Calculated properties

Crystal & Symmetry & System & Functional & Mean distance from the As site to its 11 nearest neighbours [Å] \\
\hline
Li3As & P63/mmc & on the lattice of Li3P & PBEsol & 2.622 \\